First-principles data

Formula, Symmetry, Case, Functional, Remark, Maximum zone-center phonon frequency (no LO-TO splitting) [cm^-1]
ScCd3AlO6, R3m, at 8 GPa, r2SCAN, without LO-TO splitting, 754
B2AsN, P-4m2, "+1.5% biaxial strain parallel to (001), zero out-of-plane strain", HSE06, without LO-TO splitting, 866
NbTaSi2C4, P3m1, under uniaxial strain of -0.8% in the [11-20] direction, r2SCAN, without LO-TO splitting, 724
MgZnS2, R3m, -, PBEsol, without LO-TO splitting, 362